DFT results

According to r2SCAN+rVV10, Na2PuSnTe4 in P2/m has a Pu 6d orbital occupancy per atom of 2.2, a Pu 5f orbital occupancy per atom of 5.3, a Pu 5f-band center vs. E<sub>F</sub> (occupied states) of -0.86 eV, a Sn 5s orbital occupancy per atom of 1.7, a Sn 5s-band center vs. E<sub>F</sub> (occupied states) of -6.22 eV and a Sn 5p orbital occupancy per atom of 2.0.
At the r2SCAN level, GeLi<sub>2</sub>O<sub>4</sub>Rb<sub>2</sub> in P-1, no. 2 shows an O 2p orbital occupancy per atom of 5.2 and an occupied O 2p band center relative to the valence band maximum of -1.39 eV.
According to r2SCAN, FeNiSiV in F-43m, no. 216 has a Si 3p orbital occupancy per atom of 3.3 and a Si 3p-band center vs. E<sub>F</sub> (occupied states) of -4.95 eV.
At the r2SCAN level, CsCl-type AgLa in Pm-3m, no. 221 shows a La 5d orbital occupancy per atom of 2.3, a La 5d-band center vs. E<sub>F</sub> (occupied states) of -1.72 eV, a La 4f orbital occupancy per atom of 0.1, a La 4f-band center vs. E<sub>F</sub> (occupied states) of -1.47 eV, an Ag 4d orbital occupancy per atom of 9.7 and an Ag 4d-band center vs. E<sub>F</sub> (occupied states) of -5.05 eV.
At the r2SCAN level, ZrTi2NiPd3As4 in Pm shows a Pd 4d orbital occupancy per atom of 9.2, a Pd 4d-band center vs. E<sub>F</sub> (occupied states) of -3.90 eV, an As 4s orbital occupancy per atom of 1.6, an As 4s-band center vs. E<sub>F</sub> (occupied states) of -12.07 eV, an As 4p orbital occupancy per atom of 3.8 and an As 4p-band center vs. E<sub>F</sub> (occupied states) of -4.18 eV.
According to r2SCAN, P<sub>2</sub>S<sub>3</sub>SbSc<sub>6</sub> in C2/m, no. 12 has a Sc 3d orbital occupancy per atom of 1.9, a Sc 3d-band center vs. E<sub>F</sub> (occupied states) of -3.33 eV, a Sb 5s orbital occupancy per atom of 1.5, a Sb 5s-band center vs. E<sub>F</sub> (occupied states) of -10.03 eV, a Sb 5p orbital occupancy per atom of 4.0 and a Sb 5p-band center vs. E<sub>F</sub> (occupied states) of -2.98 eV.
According to r2SCAN+rVV10, C10H6Br4Cl2CoN2 in P-4b2 has a H 1s orbital occupancy per atom of 0.7, an occupied H 1s band center relative to the valence band maximum of -6.80 eV, a Br 4p orbital occupancy per atom of 5.0, an occupied Br 4p band center relative to the valence band maximum of -3.02 eV, a Cl 3p orbital occupancy per atom of 5.6 and an occupied Cl 3p band center relative to the valence band maximum of -2.44 eV.
According to r2SCAN+rVV10, C<sub>2</sub>H<sub>8</sub>I<sub>2</sub>N<sub>4</sub>S<sub>2</sub> in C2/c, no. 15 has a C 2p orbital occupancy per atom of 1.9, an occupied C 2p band center relative to the valence band maximum of -6.65 eV, a H 1s orbital occupancy per atom of 0.5, an occupied H 1s band center relative to the valence band maximum of -8.57 eV, a N 2p orbital occupancy per atom of 4.0 and an occupied N 2p band center relative to the valence band maximum of -6.44 eV.
At the r2SCAN level, MnNbRuSi in F-43m, no. 216 shows a Nb 4d orbital occupancy per atom of 4.1, a Nb 4d-band center vs. E<sub>F</sub> (occupied states) of -3.49 eV, a Mn 3d orbital occupancy per atom of 6.1, a Mn 3d-band center vs. E<sub>F</sub> (occupied states) of -1.47 eV, a Ru 4d orbital occupancy per atom of 7.4 and a Ru 4d-band center vs. E<sub>F</sub> (occupied states) of -3.35 eV.
At the r2SCAN level, In<sub>12</sub>MgSn<sub>6</sub> in R-3, no. 148 shows a Sn 5p orbital occupancy per atom of 2.5 and a Sn 5p-band center vs. E<sub>F</sub> (occupied states) of -2.92 eV.
At the r2SCAN+rVV10 level, C9H18Cl2N6OS in P-1 shows a C 2p orbital occupancy per atom of 2.6, an occupied C 2p band center relative to the valence band maximum of -5.46 eV, a H 1s orbital occupancy per atom of 0.6, an occupied H 1s band center relative to the valence band maximum of -6.25 eV, an O 2p orbital occupancy per atom of 5.0 and an occupied O 2p band center relative to the valence band maximum of -4.36 eV.
At the r2SCAN level, AlIr<sub>2</sub>Mg<sub>2</sub>NiZr<sub>3</sub> in Amm2, no. 38 shows an Al 3p orbital occupancy per atom of 2.5 and an Al 3p-band center vs. E<sub>F</sub> (occupied states) of -3.20 eV.
At the r2SCAN+U level, NaUO3 in Pnma shows a U 6d orbital occupancy per atom of 1.6, an occupied U 6d band center relative to the valence band maximum of -3.88 eV, a U 5f orbital occupancy per atom of 2.5, an occupied U 5f band center relative to the valence band maximum of -1.52 eV, an O 2p orbital occupancy per atom of 4.7 and an occupied O 2p band center relative to the valence band maximum of -2.83 eV.
At the r2SCAN+rVV10 level, Br<sub>2</sub>CdFIn in P2<sub>1</sub>/m, no. 11 shows a Cd 4d orbital occupancy per atom of 10, an occupied Cd 4d band center relative to the valence band maximum of -8.04 eV, an In 5s orbital occupancy per atom of 1.8, an occupied In 5s band center relative to the valence band maximum of -1.64 eV, an In 5p orbital occupancy per atom of 0.6 and an occupied In 5p band center relative to the valence band maximum of -2.82 eV.
At the r2SCAN level, FeLaN<sub>3</sub> in P-1, no. 2 shows a N 2p orbital occupancy per atom of 3.6 and a N 2p-band center vs. E<sub>F</sub> (occupied states) of -5.07 eV.
According to r2SCAN, B<sub>6</sub>Fe<sub>2</sub>La in Immm, no. 71 has a B 2p orbital occupancy per atom of 2.5 and a B 2p-band center vs. E<sub>F</sub> (occupied states) of -5.09 eV.
According to r2SCAN, Ba2Au5Ga5 in Amm2 has a Ba 5p orbital occupancy per atom of 6.0, a Ba 5p-band center vs. E<sub>F</sub> (occupied states) of -13.98 eV, an Au 5d orbital occupancy per atom of 9.6, an Au 5d-band center vs. E<sub>F</sub> (occupied states) of -5.01 eV, a Ga 4s orbital occupancy per atom of 1.2 and a Ga 4s-band center vs. E<sub>F</sub> (occupied states) of -6.78 eV.
At the r2SCAN level, Au<sub>2</sub>Ba<sub>6</sub>Pd in P2<sub>1</sub>/c, no. 14 shows a Ba 5p orbital occupancy per atom of 6.0, a Ba 5p-band center vs. E<sub>F</sub> (occupied states) of -14.50 eV, a Pd 4d orbital occupancy per atom of 9.7, a Pd 4d-band center vs. E<sub>F</sub> (occupied states) of -3.13 eV, an Au 5d orbital occupancy per atom of 9.9 and an Au 5d-band center vs. E<sub>F</sub> (occupied states) of -4.63 eV.
According to r2SCAN, AuPd<sub>7</sub> in Fm-3m, no. 225 has a Pd 4d orbital occupancy per atom of 9.3, a Pd 4d-band center vs. E<sub>F</sub> (occupied states) of -2.44 eV, an Au 5d orbital occupancy per atom of 9.7 and an Au 5d-band center vs. E<sub>F</sub> (occupied states) of -4.11 eV.
According to r2SCAN, CdO<sub>5</sub>PTl in C2/c, no. 15 has a Tl 6s orbital occupancy per atom of 0.8, an occupied Tl 6s band center relative to the valence band maximum of -5.52 eV, a Tl 6p orbital occupancy per atom of 0.7, an occupied Tl 6p band center relative to the valence band maximum of -4.10 eV, a Cd 4d orbital occupancy per atom of 9.9 and an occupied Cd 4d band center relative to the valence band maximum of -6.74 eV.
According to r2SCAN+U, Mn3(SeO3)3·H2O in P-1 has a Mn 3d orbital occupancy per atom of 5.1, an occupied Mn 3d band center relative to the valence band maximum of -2.68 eV, a H 1s orbital occupancy per atom of 0.3, an occupied H 1s band center relative to the valence band maximum of -8.49 eV, a Se 4p orbital occupancy per atom of 2.1 and an occupied Se 4p band center relative to the valence band maximum of -6.12 eV.
According to r2SCAN, MoRhTi<sub>2</sub> in P4/mmm, no. 123 has a Ti 3d orbital occupancy per atom of 2.8, a Ti 3d-band center vs. E<sub>F</sub> (occupied states) of -1.89 eV, a Mo 4d orbital occupancy per atom of 5.5, a Mo 4d-band center vs. E<sub>F</sub> (occupied states) of -1.73 eV, a Rh 4d orbital occupancy per atom of 8.3 and a Rh 4d-band center vs. E<sub>F</sub> (occupied states) of -3.25 eV.
At the r2SCAN level, Ca2CuAu4Ga3 in P-4m2 shows a Cu 3d orbital occupancy per atom of 9.8, a Cu 3d-band center vs. E<sub>F</sub> (occupied states) of -2.49 eV, an Au 5d orbital occupancy per atom of 9.6, an Au 5d-band center vs. E<sub>F</sub> (occupied states) of -5.18 eV, a Ga 4s orbital occupancy per atom of 1.5 and a Ga 4s-band center vs. E<sub>F</sub> (occupied states) of -6.57 eV.
According to r2SCAN, Ir<sub>2</sub>NbSrTa in I-4m2, no. 119 has a Ta 5d orbital occupancy per atom of 4.0, a Ta 5d-band center vs. E<sub>F</sub> (occupied states) of -2.89 eV, a Nb 4d orbital occupancy per atom of 4.3, a Nb 4d-band center vs. E<sub>F</sub> (occupied states) of -2.86 eV, an Ir 5d orbital occupancy per atom of 7.9 and an Ir 5d-band center vs. E<sub>F</sub> (occupied states) of -3.68 eV.
At the r2SCAN+rVV10 level, Br<sub>6</sub>SeTl<sub>2</sub> in P2<sub>1</sub>/c, no. 14 shows a Tl 6s orbital occupancy per atom of 2.0, an occupied Tl 6s band center relative to the valence band maximum of -3.28 eV, a Tl 6p orbital occupancy per atom of 0.8, a Se 4p orbital occupancy per atom of 3.2, a Br 4p orbital occupancy per atom of 5.2 and an occupied Br 4p band center relative to the valence band maximum of -1.53 eV.
According to r2SCAN, Mg5Au2Ga5 in C2/m has an Au 5d orbital occupancy per atom of 9.6, an Au 5d-band center vs. E<sub>F</sub> (occupied states) of -5.62 eV, a Ga 4s orbital occupancy per atom of 1.4, a Ga 4s-band center vs. E<sub>F</sub> (occupied states) of -6.53 eV, a Ga 4p orbital occupancy per atom of 2.9 and a Ga 4p-band center vs. E<sub>F</sub> (occupied states) of -3.23 eV.
According to r2SCAN, H<sub>6</sub>IrNaRa in F-43m, no. 216 has an Ir 5d orbital occupancy per atom of 8.2, an occupied Ir 5d band center relative to the valence band maximum of -1.06 eV, a H 1s orbital occupancy per atom of 1.3 and an occupied H 1s band center relative to the valence band maximum of -2.17 eV.
At the r2SCAN level, CoGe<sub>7</sub>Y<sub>3</sub> in Amm2, no. 38 shows a Ge 4p orbital occupancy per atom of 2.7 and a Ge 4p-band center vs. E<sub>F</sub> (occupied states) of -3.19 eV.
According to r2SCAN+rVV10, C<sub>18</sub>H<sub>15</sub>BrNO<sub>3</sub>P in P-1, no. 2 has a C 2p orbital occupancy per atom of 2.8, an occupied C 2p band center relative to the valence band maximum of -4.68 eV, a H 1s orbital occupancy per atom of 0.7, an occupied H 1s band center relative to the valence band maximum of -5.86 eV, a P 3p orbital occupancy per atom of 1.2 and an occupied P 3p band center relative to the valence band maximum of -7.21 eV.
According to r2SCAN, Fe<sub>2</sub>PSn in Pmmn, no. 59 has a Fe 3d orbital occupancy per atom of 6.9, a Fe 3d-band center vs. E<sub>F</sub> (occupied states) of -2.51 eV, a Sn 5s orbital occupancy per atom of 1.5, a Sn 5s-band center vs. E<sub>F</sub> (occupied states) of -7.58 eV, a Sn 5p orbital occupancy per atom of 2.7 and a Sn 5p-band center vs. E<sub>F</sub> (occupied states) of -3.47 eV.
At the r2SCAN level, BiNSr<sub>2</sub>Zn in P4/mmm, no. 123 shows a N 2p orbital occupancy per atom of 4.8 and a N 2p-band center vs. E<sub>F</sub> (occupied states) of -3.00 eV.
At the r2SCAN level, Au3In in P63/mmc shows an Au 5d orbital occupancy per atom of 9.7, an Au 5d-band center vs. E<sub>F</sub> (occupied states) of -4.65 eV, an In 5s orbital occupancy per atom of 1.3, an In 5s-band center vs. E<sub>F</sub> (occupied states) of -6.19 eV, an In 5p orbital occupancy per atom of 2.4 and an In 5p-band center vs. E<sub>F</sub> (occupied states) of -4.16 eV.